Computed values

compound, space group, theory, result
Li₂CoBr₂Cl₂, Cmmm, r²SCAN+rVV10, density 3.56 g/cm³; energy above competing phases 23 meV/atom; cohesive energy 3.43 eV/atom
AuCu3-type ScPd₃, -, DFT (r2SCAN), density 9.64 g/cm³; energy above competing phases -56 meV/atom; cohesive energy 4.95 eV/atom; states at Fermi level 0.59 per eV per atom
TiWC₂, R3̄m, DFT (r2SCAN), density 10.42 g/cm³; cohesive energy 7.47 eV/atom; states at Fermi level 0.29 per eV per atom
KFeH₃, P6₃/mmc, DFT (r2SCAN), density 2.49 g/cm³; cohesive energy 2.61 eV/atom; states at Fermi level 0.313 per eV per atom